DFT results

formula & case & theory & remark & reaction energy of ligand uptake [eV] \\
\hline
β-phase ZrF$_{4}$(100) with a single added ZrF$_{4}$ unit & reaction Zr(OCH3)* + F* + Si(CH3)3(OCH3)(g) → Zr(OCH3)2* + SiF(CH3)3(g) at the added Zr atom (originally bonded to 6 F), 1.54 nm^2 surface supercell & HSE06-D3(BJ)//r2SCAN+rVV10 & not checked against measurements; a state may be metastable & -0.43 \\
fluorinated monoclinic HfO2(-111), with 18.3 F per nm² & reaction Hf(C2H5)* + F* + Zn(C2H5)2(g) → Hf(C2H5)2* + ZnF(C2H5)(g) at a top Hf atom (originally bonded to 6 F; already out on the surface, 6.3 Å from its lattice site), in a rebuilt form of the surface, 1.31 nm² cell & ωB97M-V//r2SCAN+rVV10 & not checked against measurements; the surface has many rebuilt forms, and lower ones may exist; the surface is metastable, as it has a lower form & 1.15 \\
α-AlF3(01-12) at its sixfold site & reaction Al(acac)* + F* + Sn(acac)2(g) → Al(acac)2* + SnF(acac)(g) at a top Al atom (originally bonded to 6 F), 1.92 nm² cell & RPBE//r2SCAN+rVV10 & not checked against measurements; a state may be metastable & 1.09 \\
(110) surface of NiF$_{2}$ & reaction Ni(NH3)* + NH3(g) → Ni(NH3)2* at a top Ni atom (originally bonded to 5 F), 1.20 nm^2 surface supercell & rev-vdW-DF2//r2SCAN+rVV10 & not checked against measurements; its electronic state is in doubt & -0.20 \\
fluorinated α-Al$_{2}$O$_{3}$ (0001) surface with an F coverage of 15.3 nm⁻² & reaction Al(SCH3)2* + F* + CH3SH(g) → Al(SCH3)3* + HF(g) at a top Al atom (originally bonded to 3 O and 3 F), 1.37 nm^2 surface supercell & ωB97M-V//r2SCAN+rVV10 & not checked against measurements; a state may be metastable & 2.05 \\
hexacoordinate site on the (01-12) face of GaF$_{3}$ & reaction Ga(acac)2* + F* + Sn(acac)2(g) → Ga(acac)3* + SnF(acac)(g) at a top Ga atom (originally bonded to 6 F), 2.01 nm^2 surface supercell & r2SCAN+rVV10 & not checked against measurements; a state may be metastable & 1.00 \\
α-PdCl$_{2}$ (110) surface & reaction Pd* + N2H4(g) → Pd(N2H4)* at a top Pd atom (originally bonded to 4 Cl), 1.55 nm^2 surface supercell & rev-vdW-DF2//r2SCAN+rVV10 & not checked against measurements & -0.72 \\
β-Si3N4(0001) with 6.0 F and 6.0 NH per nm² & reaction Si* + F* + H(Me2amd)(g) → Si(Me2amd)* + HF(g) (Me2amd = N,N'-dimethylacetamidinate) at a top Si atom (originally bonded to 3 N and 1 F), 1.50 nm² cell & r2SCAN+rVV10 & not checked against measurements & 1.06 \\
amorphous ZrF$_{4}$ & reaction Zr(OCH3)* + F* + Si(CH3)3(OCH3)(g) → Zr(OCH3)2* + SiF(CH3)3(g) at a top Zr atom (originally bonded to 6 F), 1.39 nm^2 surface supercell & HSE06-D3(BJ)//r2SCAN+rVV10 & not checked against measurements; one site of one small amorphous model & -0.39 \\
MgF2(110) & reaction MgI* + F* + HI(g) → MgI2* + HF(g) at a top Mg atom (originally bonded to 5 F), 1.58 nm² cell & ωB97M-V//r2SCAN+rVV10 & not checked against measurements; a state may be metastable & 1.19 \\
clean β-Ga$_{2}$O$_{3}$(010) & reaction Ga(tfac)* + Htfac(g) → Ga(tfac)2* + H* (on O) (tfac = trifluoroacetylacetonate) at a top Ga atom (originally bonded to 3 O), 1.37 nm^2 surface supercell & r2SCAN+rVV10 & not checked against measurements; a state may be metastable; crowded by its periodic images; the surface is metastable, as it has a lower form & -2.51 \\
(111) surface of BaF$_{2}$ & reaction Ba* + F* + SiCl4(g) → BaCl* + SiFCl3(g) at a top Ba atom (originally bonded to 7 F), 1.48 nm^2 surface supercell & RPBE//r2SCAN+rVV10 & not checked against measurements & -0.59 \\
(110) surface of ZnF$_{2}$ & reaction Zn* + DME(g) → Zn(DME)* (DME = 1,2-dimethoxyethane) at a top Zn atom (originally bonded to 5 F), 1.65 nm^2 surface supercell & RPBE//r2SCAN+rVV10 & not checked against measurements & -0.25 \\